At the r2SCAN level, Rh2AuAl (P4/mmm) (remark: without LO-TO splitting) shows an ω_max(Γ) of 248 cm^-1.
At the SevenNet-0 (machine-learned potential) level, tetragonal Au3RhTa4 (I4/mmm) (remark: doubtful: it relaxed to a cell whose proportions differ from the given one's by over 8%; without LO-TO splitting) shows an ω_max(Γ) of 147 cm^-1.
At the MACE-MPA-0 (machine-learned potential) level, tetragonal Cu2Sc3 (I4/mmm) (at 4 GPa) (remark: without LO-TO splitting) shows an ω_max(Γ) of 206 cm^-1.
According to HSE06, rhombohedral Ba4SrTe5 (R-3m) (+1.2% uniaxial strain along [0001]) (remark: without LO-TO splitting) has an ω_max(Γ) of 144 cm^-1.
At the PBEsol level, LaSc2Ni (P4/mmm) (remark: without LO-TO splitting) shows an ω_max(Γ) of 234 cm^-1.
According to SevenNet-0 (machine-learned potential), orthorhombic Mg3Se4Zn (Cmmm) (remark: without LO-TO splitting) has an ω_max(Γ) of 292 cm^-1.
According to PET-MAD-S 1.6 (machine-learned potential), AlB2-type B2Ti (P6/mmm) (-1.2% biaxial strain in the (10-10) plane) (remark: without LO-TO splitting) has an ω_max(Γ) of 847 cm^-1.
At the r2SCAN+D3(BJ) level, orthorhombic AgAsO4Zn (Cmcm) (remark: without LO-TO splitting) shows an ω_max(Γ) of 865 cm^-1.